First-principles data

## Sr2Ni3CuAs4 (P-4m2)
r2SCAN results
n(As 4p) per atom summed over filled states: 4.1
barycentre of the filled part of the As 4p band referenced to the Fermi energy: -3.66 eV

## YCuS2 (P212121)
r2SCAN results
n(Y 4d) per atom summed over filled states: 1.8
n(Cu 3d) per atom summed over filled states: 9.7
centre of gravity of the occupied Cu 3d states with respect to the top of the valence band: -1.67 eV
n(S 3p) per atom summed over filled states: 4.8
centre of gravity of the occupied S 3p states with respect to the top of the valence band: -3.37 eV

## nickel titanium austenite
r2SCAN results
n(Ti 3d) per atom summed over filled states: 2.9
barycentre of the filled part of the Ti 3d band referenced to the Fermi energy: -2.34 eV
n(Ni 3d) per atom summed over filled states: 8.8
barycentre of the filled part of the Ni 3d band referenced to the Fermi energy: -2.57 eV

## Y2Fe2Ir3B4 (Fmmm)
r2SCAN results
n(Y 4d) per atom summed over filled states: 2.0
barycentre of the filled part of the Y 4d band referenced to the Fermi energy: -3.09 eV
n(Fe 3d) per atom summed over filled states: 6.7
barycentre of the filled part of the Fe 3d band referenced to the Fermi energy: -2.82 eV
n(Ir 5d) per atom summed over filled states: 7.8
barycentre of the filled part of the Ir 5d band referenced to the Fermi energy: -4.15 eV

## TlPd3O4 (Fm-3m)
r2SCAN results
n(O 2p) per atom summed over filled states: 4.9
centre of gravity of the occupied O 2p states with respect to the top of the valence band: -4.16 eV

## NiCoS4 (P2/m)
r2SCAN+rVV10 results
n(Ni 3d) per atom summed over filled states: 8.5
barycentre of the filled part of the Ni 3d band referenced to the Fermi energy: -2.89 eV
n(Co 3d) per atom summed over filled states: 7.6
barycentre of the filled part of the Co 3d band referenced to the Fermi energy: -1.93 eV
n(S 3p) per atom summed over filled states: 4.4
barycentre of the filled part of the S 3p band referenced to the Fermi energy: -3.67 eV

## ErRh2Ge2 (I4/mmm)
r2SCAN results
n(Er 5d) per atom summed over filled states: 2.0
barycentre of the filled part of the Er 5d band referenced to the Fermi energy: -3.01 eV
n(Rh 4d) per atom summed over filled states: 8.4
barycentre of the filled part of the Rh 4d band referenced to the Fermi energy: -3.20 eV
n(Ge 4s) per atom summed over filled states: 1.3
barycentre of the filled part of the Ge 4s band referenced to the Fermi energy: -9.81 eV

## Na3Sc2IrO6 (C2/m)
r2SCAN results
n(Sc 3d) per atom summed over filled states: 1.2
centre of gravity of the occupied Sc 3d states with respect to the top of the valence band: -4.13 eV
n(Ir 5d) per atom summed over filled states: 7.2
centre of gravity of the occupied Ir 5d states with respect to the top of the valence band: -2.23 eV
n(O 2p) per atom summed over filled states: 5.1
centre of gravity of the occupied O 2p states with respect to the top of the valence band: -3.75 eV

## Pd4Sn3Si (Pm)
r2SCAN results
n(Pd 4d) per atom summed over filled states: 9.3
barycentre of the filled part of the Pd 4d band referenced to the Fermi energy: -3.88 eV
n(Sn 5s) per atom summed over filled states: 1.5
barycentre of the filled part of the Sn 5s band referenced to the Fermi energy: -7.67 eV
n(Sn 5p) per atom summed over filled states: 2.5
barycentre of the filled part of the Sn 5p band referenced to the Fermi energy: -3.63 eV

## C11H19N3O6 (P-1)
r2SCAN+rVV10 results
n(N 2p) per atom summed over filled states: 3.6
centre of gravity of the occupied N 2p states with respect to the top of the valence band: -5.53 eV

## cristobalite-type BAsO4 (I-4)
r2SCAN results
n(B 2p) per atom summed over filled states: 1.0
centre of gravity of the occupied B 2p states with respect to the top of the valence band: -5.40 eV
n(As 4s) per atom summed over filled states: 0.6
centre of gravity of the occupied As 4s states with respect to the top of the valence band: -9.33 eV
n(As 4p) per atom summed over filled states: 1.2
centre of gravity of the occupied As 4p states with respect to the top of the valence band: -5.06 eV

## KSnIO6 (P312)
r2SCAN results
n(I 5p) per atom summed over filled states: 1.5
centre of gravity of the occupied I 5p states with respect to the top of the valence band: -5.55 eV
n(O 2p) per atom summed over filled states: 5.0
centre of gravity of the occupied O 2p states with respect to the top of the valence band: -1.91 eV